First-principles data

1. AlZnBa$_4$ in P4/mmm, neutral native barium interstitial, 24-atom cell, μ$_i$ = μ$_i$(pure element): DFT-r2SCAN (remark: doubtful: a label or description may not fit the structure that was computed) defect formation energy 1.14 eV
2. Cr$_5$B$_2$Ge in I4/mcm, neutral interstitial carbon atom, 32-atom cell, μ$_i$ = μ$_i$(pure element): DFT-HSE06 (remark: doubtful: it includes the strain energy of another functional's geometry) defect formation energy 1.48 eV
3. IrK$_2$RbH$_6$ in Fm$\bar{3}$m, neutral antisite rubidium on the potassium sublattice, 30-atom cell, μ$_i$ = μ$_i$(pure element): BEEF-vdW (remark: doubtful: it includes the strain energy of another functional's geometry) defect formation energy 0.08 eV
4. ordered In$_{0.2}$Ga$_{0.6}$Al$_{0.2}$N in R3m, neutral nitrogen-site vacancy (site 3 of 5), 40-atom cell, μ$_i$ = μ$_i$(pure element): DFT-r2SCAN defect formation energy 3.77 eV
5. AlTi$_3$N$_2$ in P6$_3$/mmc, neutral titanium-site vacancy (6-fold site), 48-atom cell, μ$_i$ = μ$_i$(pure element): PET-OMat-S (machine-learned potential) defect formation energy 3.75 eV
6. Ir$_3$Ca$_2$Si in R$\bar{3}$m, neutral iridium-site vacancy, 24-atom cell, μ$_i$ = μ$_i$(pure element): DFT-HSE06 (remark: doubtful: it includes the strain energy of another functional's geometry) defect formation energy 1.38 eV
7. V2SnO6 in P-31m, neutral Li interstitial, 27-atom cell, from the pure elements: DFT-r2SCAN defect formation energy -1.60 eV
8. Ag$_4$HfSc in P4/mmm, neutral antisite silver on the scandium sublattice, 24-atom cell, μ$_i$ = μ$_i$(pure element): MACE-MPA-0 (machine-learned potential) defect formation energy 1.38 eV
9. Pd$_3$CaSr$_2$Sb$_4$ in P$\bar{4}$m2, neutral antimony-site vacancy (site 3 of 3), 30-atom cell, μ$_i$ = μ$_i$(pure element): AM05 (remark: doubtful: it includes the strain energy of another functional's geometry) defect formation energy 1.74 eV
10. Si$_4$CGe$_3$ in C2, neutral interstitial copper atom, 64-atom cell, μ$_i$ = μ$_i$(pure element): r2SCAN+SOC (remark: doubtful: it includes the strain energy of another functional's geometry) defect formation energy 1.77 eV
11. TaMo$_2$TiSi$_4$ in Pmm2, neutral antisite molybdenum on the titanium sublattice, 32-atom cell, μ$_i$ = μ$_i$(pure element): PET-OMat-S (machine-learned potential) defect formation energy 0.76 eV
12. NiCaRb$_2$F$_6$ in Fm$\bar{3}$m, neutral antisite calcium on the rubidium sublattice, 30-atom cell, μ$_i$ = μ$_i$(pure element): r2SCAN+rVV10 (remark: doubtful: it includes the strain energy of another functional's geometry) defect formation energy 0.17 eV
13. Mo$_6$W$_5$Ta in Immm, neutral tungsten-site vacancy (site 1 of 3), 24-atom cell, μ$_i$ = μ$_i$(pure element): OFR2 (remark: doubtful: it includes the strain energy of another functional's geometry) defect formation energy 3.85 eV
14. Si$_4$C$_3$Ge in Amm2, neutral silicon-site vacancy (next to 2 C), 32-atom cell, μ$_i$ = μ$_i$(pure element): vdW-DF-cx (remark: doubtful: it includes the strain energy of another functional's geometry) defect formation energy -0.13 eV
15. AgPdSrBa in F$\bar{4}$3m, neutral barium-site vacancy, 32-atom cell, μ$_i$ = μ$_i$(pure element): rev-vdW-DF2 defect formation energy 1.94 eV
16. ZrHfN$_2$O in I4mm, neutral oxygen-site vacancy, 25-atom cell, μ$_i$ = μ$_i$(pure element): DFT-PBEsol defect formation energy 6.39 eV
17. lanthanum fluorosulfide (LaSF) in P6$_3$/mmc, neutral fluorine-site vacancy, 24-atom cell, μ$_i$ = μ$_i$(pure element): SevenNet-0 (machine-learned potential) defect formation energy 5.07 eV
18. Li2PdSb in F-43m, neutral Li vacancy (next to 4 Li and 4 Sb), 32-atom cell, from the pure elements: DFT-r2SCAN defect formation energy 0.98 eV
19. AlB4N4As in I-4m2, neutral As vacancy, 50-atom cell, from the pure elements: DFT-r2SCAN defect formation energy -3.34 eV
20. SnPb$_5$Se$_3$Te$_3$ in Cm, neutral selenium-site vacancy (site 1 of 3), 36-atom cell, μ$_i$ = μ$_i$(pure element): MACE-MPA-0 (machine-learned potential) defect formation energy 1.93 eV
21. ZrHfC in P3m1, neutral zirconium-site vacancy, 27-atom cell, μ$_i$ = μ$_i$(pure element): DFT-r2SCAN defect formation energy 4.67 eV
22. Pd$_5$La$_2$Ge$_2$ in P4/mmm, neutral lanthanum-site vacancy (12-fold site), 36-atom cell, μ$_i$ = μ$_i$(pure element): BEEF-vdW (remark: doubtful: it includes the strain energy of another functional's geometry) defect formation energy 3.61 eV
23. CoC4N2H8O4 in C2/m, neutral H interstitial, 38-atom cell, from the pure elements: DFT-r2SCAN (remark: doubtful: it includes the strain energy of another functional's geometry) defect formation energy 1.14 eV
24. TaVRh6 in P4/mmm, neutral H interstitial, 32-atom cell, from the pure elements: DFT-HSE06 (remark: doubtful: it includes the strain energy of another functional's geometry) defect formation energy 0.11 eV